Task: estimate the r2SCAN+rVV10//rev-vdW-DF2 result for the reaction cyclo[CH(SiH)CHCHCHCH]* → (Cp)* + SiH* on Co/Si-terminated CoSi2(110) (remark: the same calculation in rev-vdW-DF2 missed its lab check).
Answer: energy barrier for the surface reaction from the adsorbed initial state 0.71 eV

Task: estimate the optB88-vdW//rev-vdW-DF2 result for the elementary step Si2H6* → SiH3SiH2* + H* on CoSi(100) (Co/Si termination, PF3 precoverage 4.3 nm⁻²) (1.17 nm² surface supercell) (remark: the same calculation in rev-vdW-DF2 missed its lab check on clean surfaces' barriers).
Answer: energy barrier for the surface reaction from the adsorbed initial state 0.24 eV, Ea of the reverse step, with the products adsorbed apart as the reference 0.03 eV, apparent activation energy relative to the gas-phase reactant -0.94 eV and ΔΔE_TS (covered − clean, each vs. gas phase) 0.89 eV

Task: estimate the rev-vdW-DF2 result for CH3CH2OH* → CH3CHOH* + H* on Ru(0001) already carrying 5.9 × 10¹⁴ CH3/cm² (1.02 nm² surface supercell) (remark: this method missed its lab check on clean surfaces' barriers).
Answer: energy barrier for the surface reaction from the adsorbed initial state 0.82 eV, Ea of the reverse step, with the products adsorbed apart as the reference 0.85 eV and apparent activation energy relative to the gas-phase reactant 0.34 eV

Task: estimate the RPBE//rev-vdW-DF2 result for the reaction Al(C2H5)I* → AlI* + C2H5* on Al/Cu-terminated η2-CuAl(001) (axes b < c < a).
Answer: energy barrier for the surface reaction from the adsorbed initial state 0.74 eV

Task: estimate the optB88-vdW//rev-vdW-DF2 result for the reaction Al(CH3)2Cl* → Al(CH3)2* + Cl* on Al-terminated γ-TiAl(110) precovered with 6.6 I per nm² (1.37 nm² surface supercell) (remark: the same calculation in rev-vdW-DF2 missed its lab check on clean surfaces' barriers; the surface itself rearranges; the layer rearranges into a higher form than its reference, and a lower one may exist; an adsorbed state may be short-lived; may include a further rebuilding of the surface).
Answer: energy barrier for the surface reaction from the adsorbed initial state 0.70 eV

Q: What does RPBE//rev-vdW-DF2 give for the elementary step BH2I* + * → BHI* + H* on Mo(111) (remark: the path may rise further; only an estimate, as no saddle converged; a reactant or product has no intact minimum; further bonds break past the saddle)?
A: The energy barrier for the surface reaction from the adsorbed initial state is 0.02 eV.

Task: estimate the optB88-vdW//rev-vdW-DF2 result for the reaction SiH2Cl2* → SiH2Cl* + Cl* on Ni-terminated δ-Ni2Si(100) (axes b < a < c) precovered with 2.9 PF3 per nm² (1.05 nm² surface supercell) (remark: the same calculation in rev-vdW-DF2 missed its lab check on clean surfaces' barriers; the layer rearranges into a higher form than its reference, and a lower one may exist; it may split as it lands; the barrier may be too low, as DFT didn't follow the whole path).
Answer: energy barrier for the surface reaction from the adsorbed initial state 0.59 eV

Q: What does rev-vdW-DF2 give for Cl atom transfer from adsorbed AlCl3 to the Al-terminated NiAl(100) surface, leaving AlCl2* (remark: this method missed its lab check)?
A: The energy barrier for the surface reaction from the adsorbed initial state is 0.26 eV and the apparent activation energy relative to the gas-phase reactant is -2.47 eV.

Q: What does rev-vdW-DF2 give for the dissociation step *Al(C2H5)3 → *Al(C2H5)2 + *C2H5 on the (110) facet of RuAl terminated by both Al and Ru (remark: this method missed its lab check)?
A: The energy barrier for the surface reaction from the adsorbed initial state is 0.34 eV and the apparent activation energy relative to the gas-phase reactant is -2.04 eV.

Task: estimate the RPBE//rev-vdW-DF2 result for the reaction SiH3F* → SiH3* + F* on Si-terminated ZrSi2(021) (axes c < a < b) (remark: DFT didn't follow the whole path).
Answer: energy barrier for the surface reaction from the adsorbed initial state 0.71 eV and apparent activation energy relative to the gas-phase reactant 0.72 eV

Task: estimate the optB88-vdW//rev-vdW-DF2 result for the surface reaction cyclo[CH(O)CHCH2CH2CHCH](ads) → chd(ads) + O(ads) on Rh(100) (chd: 1,3-cyclohexadiene) (remark: the same calculation in rev-vdW-DF2 missed its lab check).
Answer: energy barrier for the surface reaction from the adsorbed initial state 0.84 eV

Task: estimate the rev-vdW-DF2 result for splitting of SiF(CH3)3* into co-products SiF(CH3)2* and CH3* on the (111) face of platinum (remark: this method missed its lab check).
Answer: energy barrier for the surface reaction from the adsorbed initial state 0.96 eV and apparent activation energy relative to the gas-phase reactant 0.49 eV